Calculated properties

r²SCAN gives an excess oxygen atom in a-ZrB2 (in one cell, at the highest saddle of the easiest endless path, with nearby atoms B 1.43, Zr 2.06, Zr 2.08 Å away) (remark: a learned potential made the glass) an imaginary wavenumber of O with the host held fixed, lowest of its three modes of 237 cm^-1, a vibrational wavenumber of O in the frozen host (intermediate of three modes) of 562 cm^-1 and a highest of the three O vibrational frequencies with host atoms fixed of 682 cm^-1.